Computed values

[rev-vdW-DF2] Sn2SeCTe5 (P3m1), on the lattice of Ge2SeCTe5 (remark: doubtful: the result may have an error that comes from the set-up or the analysis): first-shell ⟨d⟩ at the Sn site = 3.022 angstrom
[PBE] SnO2 (C2/m): first-shell ⟨d⟩ at the Sn site = 2.090 angstrom